Relaxed structures from a DFT study of the reaction TiCpCl3* → TiCpCl2* + Cl* on Al-terminated γ-TiAl(110) precovered with 3.7 CH3CH(CH2)CH3 per nm²

They can include metastable forms and reference structures, such as a clean host or a free molecule. Learned potentials proposed many of the starting structures, and made any amorphous part.

A slab (Al48C20H45Ti36), relaxed in rev-vdW-DF2 with the first 48 atoms held:
149
Lattice="12.1905 0 0 -4.0635 11.2331 0 0 0 30" pbc="T T F"
Al 0 1.404 6
Al 4.064 1.404 6
Al 8.127 1.404 6
Al 0 4.212 6
Al 4.064 4.212 6
Al 8.127 4.212 6
Al 0 7.021 6
Al 4.064 7.021 6
Al 8.127 7.021 6
Al 0 9.829 6
Al 4.064 9.829 6
Al 8.127 9.829 6
Ti 2.032 0 7.404
Ti 6.095 0 7.404
Ti 10.159 0 7.404
Ti 2.032 2.808 7.404
Ti 6.095 2.808 7.404
Ti 10.159 2.808 7.404
Ti -2.032 5.617 7.404
Ti 2.032 5.617 7.404
Ti 6.095 5.617 7.404
Ti -2.032 8.425 7.404
Ti 2.032 8.425 7.404
Ti 6.095 8.425 7.404
Al 0 1.404 8.808
Al 4.064 1.404 8.808
Al 8.127 1.404 8.808
Al 0 4.212 8.808
Al 4.064 4.212 8.808
Al 8.127 4.212 8.808
Al 0 7.021 8.808
Al 4.064 7.021 8.808
Al 8.127 7.021 8.808
Al 0 9.829 8.808
Al 4.064 9.829 8.808
Al 8.127 9.829 8.808
Ti 2.032 0 10.212
Ti 6.095 0 10.212
Ti 10.159 0 10.212
Ti 2.032 2.808 10.212
Ti 6.095 2.808 10.212
Ti 10.159 2.808 10.212
Ti -2.032 5.617 10.212
Ti 2.032 5.617 10.212
Ti 6.095 5.617 10.212
Ti -2.032 8.425 10.212
Ti 2.032 8.425 10.212
Ti 6.095 8.425 10.212
Al -0.008 1.398 11.573
Al 4.067 1.405 11.619
Al 8.13 1.422 11.639
Al 0.015 4.234 11.608
Al 4.057 4.222 11.619
Al 4.061 7.022 11.62
Al 8.119 6.972 11.64
Al 0.012 7.064 11.625
Al 4.059 9.83 11.644
Al 8.108 9.795 11.606
Al 8.111 4.196 11.713
Al 0.026 9.85 11.673
Ti -2.084 11.224 12.931
Ti 1.974 2.811 12.985
Ti 10.242 2.824 13.021
Ti -1.962 5.61 13.035
Ti -2.035 8.408 12.989
Ti 6.144 11.23 13.018
Ti 1.979 5.703 13.05
Ti 6.123 8.337 13.069
Ti 2.036 8.496 13.131
Ti 6.143 0.066 13.153
Ti 6.008 2.781 13.184
Ti 6.046 5.561 13.177
Al 3.865 1.349 14.277
Al 0.025 1.362 14.274
Al 8.307 1.483 14.306
Al 3.807 4.203 14.342
Al 4.036 7.03 14.295
Al 8.149 9.787 14.339
Al 8.229 6.973 14.353
Al -0.076 7.083 14.356
Al 4.245 9.846 14.358
Al 0.122 4.213 14.718
H 1.671 10.848 15.049
Al 9.169 4.284 15.119
H 1.622 9.012 15.057
Al -1.094 9.838 15.065
H 6.38 3.233 15.21
C 5.715 4.149 15.194
C 2.326 9.911 15.169
H 6.41 5.036 15.255
H 3.791 4.089 16.358
C 4.903 4.128 16.556
H -0.766 2.898 16.706
C -0.218 3.86 16.687
C 2.531 9.923 16.734
H 7.075 0.823 16.816
H 4.915 1.961 16.794
H 4.813 6.292 16.762
H 2.256 2.581 16.882
H -0.979 4.624 16.899
H 2.542 7.739 16.883
H -2.014 11.144 16.867
H 7.713 3.55 17.036
H 2.143 5.32 16.966
H 4.156 8.495 17.008
C -1.184 10.419 16.985
H 4.43 10.991 16.983
C 8.683 4.071 17.064
H 1.519 10.04 17.152
C 3.362 11.103 17.239
C 3.091 8.61 17.274
H -0.317 11.039 17.285
C 5.15 2.865 17.38
C 5.09 5.409 17.36
H -1.881 6.409 17.435
H 9.391 3.317 17.457
H 7.883 5.992 17.634
H 6.196 2.793 17.703
H 6.134 5.533 17.658
H 0.176 8.127 17.715
H -2.268 8.702 17.708
H 1.051 1.716 17.849
C 1.667 2.628 17.814
C 0.779 3.867 17.847
C 1.571 5.17 17.898
H 0.894 6.031 18
C 8.568 5.236 18.066
C -1.533 9.428 18.104
H 4.515 2.865 18.277
H 4.464 5.397 18.263
C 9.87 5.978 18.349
H 3.29 11.171 18.337
H 3.02 8.59 18.374
C -0.296 8.658 18.558
H 2.357 2.593 18.672
H 2.27 5.191 18.75
H 0.198 3.81 18.792
H -1.575 5.315 18.817
H 9.678 6.805 19.048
H 0.451 9.352 18.98
H -3.115 10.647 18.996
H 7.02 4.243 19.281
H -0.533 7.916 19.335
C -2.187 10.137 19.296
C 7.987 4.751 19.403
H -1.507 10.897 19.715
H 8.681 4.033 19.869
H 7.845 5.587 20.107
H -2.435 9.425 20.101
